K2CuGaH6 (Fm-3m), at 3 GPa by PBE → electronic DOS in a window of about ±0.2 eV centered on the Fermi energy 0.107 states/eV per atom
Pt₂SnSi (Pmn2₁), +1% biaxial strain in the (001) plane by PBEsol → electronic DOS in a window of about ±0.2 eV centered on the Fermi energy 0.293 states/eV per atom, average of the two in-plane principal stresses (tension taken as positive) 2.076 GPa
Te (Pm3̄m) by PBEsol+SOC → electronic DOS in a window of about ±0.2 eV centered on the Fermi energy 0.577 states/eV per atom, ⟨vF⟩ 14.18 10⁵ m/s
TaMoS2Se2 (P-6m2) by LDA → electronic DOS in a window of about ±0.2 eV centered on the Fermi energy 0.490 states/eV per atom
Ca₂CdNiO₆ (P4/mmm) by RPBE → electronic DOS in a window of about ±0.2 eV centered on the Fermi energy 0.666 states/eV per atom, degree of spin polarisation around EF -63.22 %, maximum spin magnetic moment on a single atom 0.557 Bohr magnetons
CoAg (P-6m2), -3.6% uniaxial strain along [1-100], other dimensions held by WC → electronic DOS in a window of about ±0.2 eV centered on the Fermi energy 1.138 states/eV per atom, ⟨vF⟩ 3.008 10⁵ m/s, degree of spin polarisation around EF -74.84 %, maximum spin magnetic moment on a single atom 1.720 Bohr magnetons
Na₂NCl (P6̄m2) by LDA → electronic DOS in a window of about ±0.2 eV centered on the Fermi energy 0.283 states/eV per atom
NiCo₂Si₃ (P4/mmm), on the lattice of RuCo2Si3 by LDA → electronic DOS in a window of about ±0.2 eV centered on the Fermi energy 0.662 states/eV per atom
Pb2ZrNbO6 (Fm-3m) by PBEsol → electronic DOS in a window of about ±0.2 eV centered on the Fermi energy 0.375 states/eV per atom
MoSiC₂ (P3m1), +1.5% biaxial strain in the (0001) plane by PBE → electronic DOS in a window of about ±0.2 eV centered on the Fermi energy 0.451 states/eV per atom, energy difference ΔE with respect to the unstrained lattice 5.955 meV atom⁻¹, average of the two in-plane principal stresses (tension taken as positive) 5.470 GPa
Zr2Ti3N5 (R-3m), -3% biaxial strain in the (0001) plane by PBEsol → electronic DOS in a window of about ±0.2 eV centered on the Fermi energy 0.368 states/eV per atom, energy difference ΔE with respect to the unstrained lattice 28.98 meV atom⁻¹, average of the two in-plane principal stresses (tension taken as positive) -15.43 GPa
NiSBr, two-dimensional (2D) nanosheet, on the lattice of CrSBr by LDA → electronic DOS in a window of about ±0.2 eV centered on the Fermi energy 0.619 states/eV per atom
PbTiN₂ (R3̄m), at 15 GPa by WC → electronic DOS in a window of about ±0.2 eV centered on the Fermi energy 0.135 states/eV per atom
Si-II by PBE → electronic DOS in a window of about ±0.2 eV centered on the Fermi energy 0.362 states/eV per atom, ⟨vF⟩ 12.44 10⁵ m/s
TaS2 (R-3m) by LDA (VWN) → electronic DOS in a window of about ±0.2 eV centered on the Fermi energy 0.499 states/eV per atom, ⟨vF⟩ 5.197 10⁵ m/s
PtInGa (F-43m) by PBEsol → electronic DOS in a window of about ±0.2 eV centered on the Fermi energy 0.386 states/eV per atom, ⟨vF⟩ 10.73 10⁵ m/s, VRH shear modulus G 23.39 GPa, isotropic Young's modulus in the Voigt–Reuss–Hill (VRH) scheme 65.72 GPa, elastic tensor component C11 144.1 GPa, elastic tensor component C12 100.8 GPa
Cd₂SSe (Pmmn), at 1.5 GPa by rVV10 (remark: doubtful) → electronic DOS in a window of about ±0.2 eV centered on the Fermi energy 0.113 states/eV per atom
IrNiGe (P6₃/mmc) by r2SCAN → electronic DOS in a window of about ±0.2 eV centered on the Fermi energy 0.519 states/eV per atom
Hf₂Zr₃CN₄ (I4mm), +1% uniaxial strain along [110] by revTPSS → electronic DOS in a window of about ±0.2 eV centered on the Fermi energy 0.305 states/eV per atom
ZrTiSi2 (Pmc21), -1% uniaxial strain along [100] by LDA → electronic DOS in a window of about ±0.2 eV centered on the Fermi energy 0.311 states/eV per atom, energy difference ΔE with respect to the unstrained lattice 1.132 meV atom⁻¹, stress along the uniaxial loading direction (positive for tension) -2.092 GPa
WCrN2 (P3m1) by SCAN → electronic DOS in a window of about ±0.2 eV centered on the Fermi energy 0.313 states/eV per atom, degree of spin polarisation around EF 49.30 %, maximum spin magnetic moment on a single atom 2.049 Bohr magnetons
NbRu (P6₃/mmc) by LDA → electronic DOS in a window of about ±0.2 eV centered on the Fermi energy 0.756 states/eV per atom, ⟨vF⟩ 5.070 10⁵ m/s
TiFeCoNi (P4mm), on the lattice of TiFeCoPt by PBE → electronic DOS in a window of about ±0.2 eV centered on the Fermi energy 0.932 states/eV per atom, ⟨vF⟩ 1.933 10⁵ m/s, degree of spin polarisation around EF -64.75 %, maximum spin magnetic moment on a single atom 2.375 Bohr magnetons
LaScP (I4/mmm) by PBEsol (remark: doubtful: the average over energy may be far from the value at the Fermi level itself, and can even change the other way) → electronic DOS in a window of about ±0.2 eV centered on the Fermi energy 1.327 states/eV per atom